| compound | symmetry | system | functional | remark | result |
|---|---|---|---|---|---|
| tetragonal In | I4/mmm | (001) surface, body-centred tetragonal structure, 17.7 Å slab, relaxed in the 1×1 cell, cut between atomic planes 2.52 Å apart, for the outermost In atom | r²SCAN | in r2SCAN the structure is unstable, or nearly so, even before it's strained | out-of-plane displacement Δz from the bulk site (positive outward) -0.09 Å; in-plane shift Δr∥ from the bulk lattice site 0.00 Å; partial charge from Bader analysis 0.05 e; nearest-neighbour In-In distance 3.227 Å |
| TiCl4 adsorbed on hydroxylated monoclinic ZrO2(001), with 7.5 bridging OH per nm² | - | coverage 0.93 per nm², intact | r²SCAN+rVV10 | at best metastable, as a reacted form is lower in r2SCAN+rVV10 | surface deformation energy 1.57 eV; adsorbate deformation energy 2.02 eV; E_int between the deformed adsorbate and surface -5.75 eV; nonlocal dispersion contribution to the adsorption energy -0.55 eV; zero-point energy change upon adsorption (ΔZPE) 0.03 eV; top harmonic vibrational wavenumber of the adsorbate 432 cm^-1 |
| low-cristobalite SiO2 (101) facet terminated by single silanols at 4.9/nm² | - | C atom (in C12H31AlN3; bonded to 3 H and C; 1.8 Å above the adsorbate-free surface's top heavy atom; one of 3 alike) of reacted Al(NEt2)3 (turned into C12H31AlN3 (with H from the slab, on O)), surface coverage 0.61 nm⁻² | r²SCAN+rVV10 | other products may be lower | internuclear distance of the carbon-hydrogen bond 1.09 Å; C-C bond distance 1.52 Å |
| cubic Ru | Fm-3m | Ru vacancy at the intrinsic stacking fault on (111), with respect to the same site in the bulk | RPBE on rescaled r²SCAN geometries (VASP) | not checked against measurements | site energy ΔE in a hexagonal (ABA) stacking environment, 1.1 Å from the central plane of the planar defect 0.046 eV; relative energy of the site with local cubic stacking at a distance of 3.2 Å from the middle of the fault -0.043 eV; relative energy of the site with local cubic stacking at a distance of 5.4 Å from the middle of the fault -0.082 eV |
| Ru_2 on Ge(100)-(2×1) fully terminated by H at one H per dimer atom | - | lowest-energy structure found, surface reactions included | HSE06+D3(BJ)//r²SCAN+rVV10 | the same calculation in r2SCAN+rVV10 missed its lab check; may include a change of the surface itself; it reacts with the surface, and a lower structure may well be missing; the program warned about an electronic state | Eb/n relative to isolated adatoms (positive = attractive) 0.50 eV; binding energy per atom relative to free atoms (positive = bound) 4.07 eV |
| diamond cubic Si | - | pair made of a Se substitutional and an As substitutional (Se_Si–As_Si), M_tot = 0 μ_B at q = +1, M_tot = 1 μ_B at q = 0 | HSE06 | from an extrapolated curve; such barriers missed their lab check, and real ones can be far lower | Eb,n (classical, CC diagram, q = +1 before capture) 0.08 eV |
| monoclinic ZnGaInO4 | P2/m | Se substituting for O (Se_O), cations ordered, O site, first shell of 2 Ga + 2 Zn with mean distance 2.03 Å, m_tot = 1 μB at q = +1 and 0 μB at q = 0, metastable (not lowest-energy) state at q = 0 | DD-r²SCAN | one charge is never the lowest (negative U); such values missed their lab check | Eem^vert (e⁻ capture, initial q = +1) 1.50 eV; vertical photoionisation energy for electron release from charge state 0 3.12 eV; Eem^vert (h⁺ capture, initial q = 0) 0.96 eV; vertical photoionization energy for hole emission from charge state +1 2.58 eV |
| SiN:H (Si-rich, amorphous, H content 13 at.%, model Si52N56H16) | - | reaction Si-Si + HF → Si-F + H-Si of one molecule with one Si-Si bond, representative site, bond length 2.34 Å, first shell of attacked Si: 3 N + 1 Si, first shell of leaving Si: 3 N + 1 Si at 94°, 101°, 129° to the bond | r²SCAN on r²SCAN+rVV10 geometries | barely checked against measurements; the glass is a bond-switching model; other bonds change too; probably about 0.2 eV too low, to judge by coupled cluster on molecules; the highest of 2 saddles | energy of the transition state with respect to the separated reactants (free molecule and glass) 1.85 eV; activation energy relative to the molecule's lowest-energy state next to the bond 2.03 eV |
| gaseous RuCl3(NH2) | - | name: amidotrichlororuthenium | ωB97X-D3(BJ) | - | zero-point energy EZP 0.838 eV; lowest harmonic wavenumber ν̃_min 105 cm^-1; ω_max (harmonic) 3645 cm^-1 |
| gaseous Ba(OH)2⁺ | - | doublet, cation of: dihydroxobarium | ωB97X-D3(BJ) | - | zero-point energy EZP 0.642 eV; lowest harmonic wavenumber ν̃_min 100 cm^-1; ω_max (harmonic) 3884 cm^-1 |
| single-layer MoS2 nanosheet | - | one impact of a neutral 5 eV Cl atom, incident along the normal, on a line that passes 1.44 Å from S at the top and 1.89 Å from S at the top, slab at 0 K, at the moment of the greatest force on the projectile | r²SCAN+rVV10 on r²SCAN geometries | not checked against measurements; one trajectory, not a mean | relative potential energy (reference: substrate at rest, projectile far from the surface) 3.53 eV |
| Mo(110), with half a layer of O in threefold hollows (2×1), after adsorbing 3.6 F per nm² | - | reaction 1/2 F2(g) → F(surface), 1.12 nm² cell | r²SCAN+rVV10 | this method missed its lab check | mean differential reaction energy over the range from zero to this coverage -4.10 eV |
| monoclinic HfO2(-111) hydroxylated to 2.3 bridged and 2.3 terminal OH groups/nm² | - | O atom (in HHfI2O; bonded to H and Hf, and to Hf of the surface) of the adsorbed product of the step O-HfI3* + H2O → O-HfI2(OH)* + HI (earlier: HfI4 binds at O-H and loses I as HI), surface coverage 0.76 nm⁻² | r²SCAN+rVV10 | the product may have lower forms | internuclear distance of the oxygen-hydrogen bond 0.97 Å; internuclear distance of the oxygen-hafnium bond 2.13 Å; bond length between adsorbate O and surface Hf 2.23 Å; height h above the top non-H atom of the adsorbate-free slab 0.1 Å |
| electron-induced ion-pair dissociation of gaseous C2H4 into CH2⁺ and CH2⁻ | - | parent molecule: ethylene | CCSD(T)//ωB97X-D3(BJ) | not checked against measurements | thermodynamic energy threshold E_thr at 0 K 17.11 eV |
| uncovered (111) face of CoSi2 with a terminal silicon–cobalt–silicon trilayer | - | surface Si atom (bonded to 4 Co and 3 Si, and to Mo of the adsorbate; 1.5 Å below the adsorbate-free surface's top heavy atom) beside intact adsorbed MoO2Cl2, surface coverage 0.91 nm⁻² | r²SCAN on r²SCAN+rVV10 geometries | partly dissociated, with a bond stretched by over 18% | Bader charge on Si in the ground state 0.42 e; Bader charge on core-ionised Si, counting the hole's positive charge -0.54 e |
| an isolated pair of neutral Pd and Sb atoms | - | lowest electronic state found, head-on collision, by centre-of-mass energy | scalar-relativistic LDA | not checked against measurements | distance of closest approach r0 at E = 1 eV 1.875 Å; distance of closest approach r0 at E = 3 eV 1.807 Å; distance of closest approach r0 at E = 10 eV 1.661 Å; distance of closest approach r0 at E = 30 eV 1.468 Å; distance of closest approach r0 at E = 100 eV 1.216 Å; distance of closest approach r0 at E = 300 eV 0.967 Å |
| isolated neutral Rh–Tl atom pair | - | lowest electronic state found, relative to the separated-atom limit | scalar-relativistic LDA | not checked against measurements; lacks spin-orbit coupling, which matters here | interaction energy ΔE_int at 1.1 Å 188.4 eV; interaction energy ΔE_int at 1.2 Å 121.8 eV; interaction energy ΔE_int at 1.3 Å 78.28 eV; interaction energy ΔE_int at 1.4 Å 49.72 eV; interaction energy ΔE_int at 1.5 Å 30.89 eV; interaction energy ΔE_int at 1.6 Å 18.46 eV |
| Si28B6P4O75 model of BPSG with three B and two P for every 14 Si | - | reaction Si-O + HF → Si-F + H-O of one molecule with one Si-O bond, representative scissile bond of 1.61 Å, attacked Si center 4-fold coordinated by O, departing O 2-fold by Si with a bond angle of 150° | rev-vdW-DF2 on r²SCAN+rVV10 geometries | not checked against measurements; the glass is a bond-switching model | insertion energy of the intact molecule from the gas phase to a site beside the bond in the empty glass -0.38 eV |
| amorphous Al2O3 with 7.2 OH per nm² | - | reaction O-H* + Hf(NMe2)4 → O-Hf(NMe2)3* + HNMe2 (Hf(NMe2)4 = tetrakis(dimethylamido)hafnium) at a full inhibitor layer of (dimethylamino)trimethylsilane (bound by SiMe3(NMe2) + H* → SiC3H9* + C2H7N; 2.7 per nm²), less one molecule per cell,, 1.11 nm² cell, gas at 10 Pa | transition-state theory on optB88-vdW//r²SCAN+rVV10 | not checked against measurements; one patch of a glass that a learned potential made; the slab has a lower form; with estimated vibrations | log10(net TOF / s⁻¹) at 150 °C, without competing reactions 3.7; log10(net TOF / s⁻¹) at 250 °C, without competing reactions 2.2; log10(net TOF / s⁻¹) at 350 °C, without competing reactions 0.8 |
| gas-phase reaction LiMe → Li + Me | - | - | a collision-limit estimate on CCSD(T)//PBE0-D3(BJ) | not checked against measurements | upper limit of log10 k∞ (k∞ in s⁻¹) at 200 °C -6.2; upper limit of log10 k∞ (k∞ in s⁻¹) at 300 °C -2.3; upper limit of log10 k∞ (k∞ in s⁻¹) at 400 °C 0.3 |
| SiBrI* on Si-terminated t-WSi2(112) | - | - | optB88-vdW//rev-vdW-DF2 | the same calculation in rev-vdW-DF2 missed its lab check | formation energy ΔEf with respect to gaseous HBr, SiH4, HI and H2 -2.54 eV |
| amorphous In-Zn oxide (In:Zn = 2:1) | - | In atom (bonded to 6 O; 3.06 Å from the defect) at interstitial H (charge -1; as H on metal; nearest metals In at 1.9 Å, In at 1.9 Å, In at 3.0 Å, In at 3.1 Å and In at 3.4 Å) | LAK on r²SCAN geometries | such values missed their lab check, which had only other elements; a learned potential made the glass; the structure isn't a minimum in HSE06; usually not the lowest form at this charge | ¹¹⁵In quadrupolar coupling constant C_Q 333 MHz |
| rock salt Al0.75Sc0.25N with Zn on 2.08% of the cation sites and Si on 2.08% of the cation sites | - | stress-free, one quasi-random Al34Sc12SiZnN48 cell | r²SCAN+rVV10 | - | effective CN of Al 5.9; average bond length of Al 2.055 Å; effective CN of Sc 5.9; average bond length of Sc 2.152 Å; effective CN of Zn 5.7; average bond length of Zn 2.146 Å |
| gaseous SiH(NiPr2) | - | name: (diisopropylamido)hydridosilicon | r²SCAN-D4//ωB97X-D3(BJ) | not checked against measurements; more diffuse functions might bind the anion more | AEA 0.29 eV; E(neutral) − E(anion) at the anion's equilibrium geometry 0.32 eV |